D023 ZrAl3 (I4/mmm), (100) surface, 10.0 Å film / LDA / mean density of states in a window of roughly ±0.2 eV centred on EF 0.418 states/eV per atom
Ca5Ir3S9O3 (P-62m) / r2SCAN (remark: doubtful) / formation energy -1.30 eV per atom